Simulation summary

RbZnO in Immm, #71 / r2SCAN+rVV10 / nearest neighbours (Zn–O): 1.94 Å / nearest neighbours (Rb–O): 2.82 Å
Sc3AlO6 in R-3 / r2SCAN / nearest neighbours (Al–O): 1.90 Å / nearest neighbours (Sc–O): 2.05 Å
V2Ni3Ga in Cmmm, #65 / r2SCAN / nearest neighbours (V–Ni): 2.49 Å / nearest neighbours (Ni–Ga): 2.54 Å
LaZnAl11O19 in P6_3mc, #186 / r2SCAN / nearest neighbours (Al–O): 1.77 Å / nearest neighbours (Zn–O): 1.92 Å / nearest neighbours (La–O): 2.65 Å
Nb5Rh6Cu in Immm, #71 / r2SCAN / nearest neighbours (Rh–Cu): 2.65 Å / nearest neighbours (Nb–Rh): 2.66 Å / nearest neighbours (Nb–Nb): 2.72 Å
TiNbCu2Sn4 in P4mm, #99 / r2SCAN / nearest neighbours (Cu–Sn): 2.60 Å / nearest neighbours (Sn–Sn): 2.86 Å / nearest neighbours (Ti–Sn): 2.94 Å / nearest neighbours (Nb–Sn): 2.96 Å
ScHf4Ti in C2 / r2SCAN / nearest neighbours (Hf–Ti): 3.06 Å / nearest neighbours (Hf–Hf): 3.07 Å / nearest neighbours (Sc–Ti): 3.10 Å
TaNiPt4 in Cmmm / r2SCAN / nearest neighbours (Ni–Pt): 2.66 Å / nearest neighbours (Ta–Pt): 2.66 Å
ZrNb2Ga in Cmcm, #63 / r2SCAN / nearest neighbours (Nb–Nb): 2.75 Å / nearest neighbours (Nb–Ga): 2.78 Å / nearest neighbours (Zr–Ga): 2.82 Å
Rh4IrPt3 in C2/m, #12 / r2SCAN / nearest neighbours (Ir–Pt): 2.70 Å / nearest neighbours (Rh–Pt): 2.70 Å / nearest neighbours (Rh–Ir): 2.72 Å
ZrPtSi3 in P2/m, #10 / r2SCAN / nearest neighbours (Pt–Si): 2.31 Å / nearest neighbours (Si–Si): 2.33 Å / nearest neighbours (Zr–Si): 2.81 Å
Rb2ZrBi2 in Ibam, #72 / r2SCAN+rVV10 / nearest neighbours (Zr–Bi): 2.88 Å / nearest neighbours (Rb–Bi): 3.72 Å
BaBe(AsO4)F in Cc, #9 / r2SCAN / nearest neighbours (Be–F): 1.56 Å / nearest neighbours (Be–O): 1.62 Å / nearest neighbours (As–O): 1.67 Å / nearest neighbours (Ba–O): 2.75 Å
YCuIn in P-62m / r2SCAN / nearest neighbours (Cu–In): 2.72 Å / nearest neighbours (Y–Cu): 2.98 Å
CuHgMnSnSe4 in I-4, #82 / r2SCAN+rVV10 / nearest neighbours (Cu–Se): 2.40 Å / nearest neighbours (Mn–Se): 2.51 Å / nearest neighbours (Hg–Se): 2.68 Å / nearest neighbours (Sn–Se): 2.72 Å
Ca4MnFe3O10 in P21/c / r2SCAN+U / nearest neighbours (Fe–O): 1.83 Å / nearest neighbours (Mn–O): 1.91 Å / nearest neighbours (Ca–O): 2.29 Å
Zr2ZnGa9 in P4/mmm, #123 / r2SCAN / nearest neighbours (Zr–Ga): 2.85 Å / nearest neighbours (Ga–Ga): 2.86 Å / nearest neighbours (Zn–Ga): 2.86 Å
La5ZnSe4 in I4/m / r2SCAN+rVV10 / nearest neighbours (La–Se): 3.04 Å / nearest neighbours (La–Zn): 3.05 Å
Ca2Ag3Al in P6_3/mmc, #194 / r2SCAN / nearest neighbours (Ag–Al): 2.79 Å / nearest neighbours (Ca–Ag): 3.20 Å
Yb(H2PO2)3 in C2/m, #12 / r2SCAN+rVV10 / nearest neighbours (H–P): 1.40 Å / nearest neighbours (P–O): 1.51 Å / nearest neighbours (Yb–O): 2.19 Å
La2Ga2Ge in C2/m, #12 / r2SCAN / nearest neighbours (Ga–Ga): 2.43 Å / nearest neighbours (Ga–Ge): 2.54 Å / nearest neighbours (La–Ga): 3.09 Å
C7H4IN in P21/c / r2SCAN+rVV10 / nearest neighbours (C–H): 1.08 Å / nearest neighbours (C–N): 1.16 Å / nearest neighbours (C–C): 1.38 Å / nearest neighbours (C–I): 2.10 Å
ZrTiSe4 in C2/m, #12 / r2SCAN+rVV10 / nearest neighbours (Ti–Se): 2.57 Å / nearest neighbours (Zr–Se): 2.67 Å
Sr5Ge3 in I4/mcm / r2SCAN / nearest neighbours (Ge–Ge): 2.61 Å / nearest neighbours (Sr–Ge): 3.25 Å